Computed values

In2Ga (C2/m)
functional: r2SCAN meta-GGA
ρλ product along the least favorable axis: 8.59 ×10⁻¹⁶ Ω m²

LaCu3O4 (Pm-3n)
functional: r²SCAN+U
electron occupation of the 5d subshell per lanthanum atom: 1.3
centre of gravity of the occupied La 5d states with respect to the Fermi energy: -4.72 eV
electron occupation of the 4f subshell per lanthanum atom: 0.3
centre of gravity of the occupied La 4f states with respect to the Fermi energy: -3.28 eV
electron occupation of the 3d subshell per copper atom: 9.4
centre of gravity of the occupied Cu 3d states with respect to the Fermi energy: -4.02 eV

Ba2Au5Ga (I4mm)
functional: r2SCAN meta-GGA
atomic volume: 27.1 Å³ per atom

Ni4Sb3As (P-6m2)
functional: r2SCAN meta-GGA
DOS at E_F: 0.47 per eV per atom

Ti6FePd (C2/m)
functional: r2SCAN meta-GGA
interband ε_2 at 3 eV: 19
interband ε_2 at 5 eV: 8.7

TiNiRhGa (I-4m2)
functional: r2SCAN meta-GGA
real part of the dielectric function at 633 nm: 12
Im(ε) at 633 nm: 23

MgCu4As2 (P42/mnm)
functional: r2SCAN meta-GGA
formation energy from the elements: -0.14 eV atom⁻¹

La5Zn2Sn5 (C2/m)
functional: r2SCAN meta-GGA
N(E_F) including spin-orbit coupling: 0.50 per eV per atom

CeFeSiN (P4/nmm)
functional: r2SCAN meta-GGA
magnetic moment per atom: 0.72 μ_B/atom

TiMn2C (P4/nmm)
functional: r2SCAN meta-GGA
ρλ product along the least favorable axis: 243 ×10⁻¹⁶ Ω m²
spin polarization of the current: 9 %

MgRhZn (Amm2)
functional: r2SCAN meta-GGA
formation energy from the elements: -0.45 eV atom⁻¹

KGaCl3 (P21/c)
functional: r²SCAN+rVV10
average QTAIM atomic volume of K: 21.7 Å³
average QTAIM atomic volume of Ga: 14.8 Å³
average QTAIM atomic volume of Cl: 35.1 Å³